Computed values

compound	space group	functional	result
Mg2Al2S5	P-3m1	r2SCAN+rVV10	electric field gradient Vzz at Mg -0.043 ×10²¹ V/m²; Mg-site field-gradient asymmetry parameter 0.00; magnitude of the Mg quadrupole coupling constant 0.207 MHz; highest ν_NQR(Mg) 0.062 MHz; electric field gradient Vzz at Al -2.58 ×10²¹ V/m²; Al-site field-gradient asymmetry parameter 0.00
PaCoGeH	P-6m2	DFT (r2SCAN)	electric field gradient Vzz at Co 7.50 ×10²¹ V/m²; Co-site field-gradient asymmetry parameter 0.01; magnitude of the Co quadrupole coupling constant 76.2 MHz; highest ν_NQR(Co) 16.3 MHz; electric field gradient Vzz at Ge 2.52 ×10²¹ V/m²; Ge-site field-gradient asymmetry parameter 0.03
La6Bi3As2Se	#12	r2SCAN+rVV10	electric field gradient Vzz at As -0.99 ×10²¹ V/m²; As-site field-gradient asymmetry parameter 0.34; magnitude of the As quadrupole coupling constant 7.43 MHz; highest ν_NQR(As) 3.79 MHz; electric field gradient Vzz at Se -1.90 ×10²¹ V/m²; Se-site field-gradient asymmetry parameter 0.48
EuAuCd	#62	DFT (r2SCAN)	electric field gradient Vzz at Eu 6.24 ×10²¹ V/m²; Eu-site field-gradient asymmetry parameter 0.39; magnitude of the Eu quadrupole coupling constant 136 MHz; highest ν_NQR(Eu) 39.7 MHz; electric field gradient Vzz at Cd -5.56 ×10²¹ V/m²; Cd-site field-gradient asymmetry parameter 0.07
Ca3RhIn3Sn2	#189	DFT (r2SCAN)	electric field gradient Vzz at In -9.35 ×10²¹ V/m²; In-site field-gradient asymmetry parameter 0.19; magnitude of the In quadrupole coupling constant 175 MHz; highest ν_NQR(In) 29.0 MHz; electric field gradient Vzz at Sn -22.0 ×10²¹ V/m²; Sn-site field-gradient asymmetry parameter 0.00
CH6Cl6N3Sb	#14	r2SCAN+rVV10	electric field gradient Vzz at C 2.64 ×10²¹ V/m²; C-site field-gradient asymmetry parameter 0.04
YCu2Ga5	#71	DFT (r2SCAN)	electric field gradient Vzz at Y 3.91 ×10²¹ V/m²; Y-site field-gradient asymmetry parameter 0.63; electric field gradient Vzz at Cu 1.06 ×10²¹ V/m²; Cu-site field-gradient asymmetry parameter 0.39; magnitude of the Cu quadrupole coupling constant 5.61 MHz; highest ν_NQR(Cu) 2.87 MHz
tribasic lead sulfate (Pb4O2(SO4)(OH)2)	-	r2SCAN+rVV10	electric field gradient Vzz at S 1.00 ×10²¹ V/m²; S-site field-gradient asymmetry parameter 0.87; magnitude of the S quadrupole coupling constant 1.68 MHz; highest ν_NQR(S) 0.937 MHz